Simulation summary

Task: estimate the EAM (force field) result for TaCuAl10 (R-3).
Answer: lowest optical-branch frequency at the BZ center (negative for an imaginary mode) 45.59 cm^-1

Task: estimate the PBEsol result for MgCdZn4O6 (P3m1) (uniaxially strained by +0.5% along [1-100]).
Answer: lattice constant a 3.297 Å, unit cell dimension c 16.04 Å, ρ 5.455 g/cc, mean nearest-neighbour distance 1.986 Å, min. O–1NN distance 1.951 Å and maximum distance from O to its first-shell neighbors 2.215 Å

Task: estimate the LDA result for SnGe2WO8 (Cmm2) (remark: doubtful: it includes the strain energy of another functional's geometry).
Answer: formation energy per atom -2.02 eV/atom

Task: estimate the PBEsol result for FeCo2Ge (Fm-3m) (in the FeCo2In lattice).
Answer: avg. Fermi velocity v_F 3.600 10⁵ m/s and largest local magnetic moment (spin contribution) 2.920 μ_B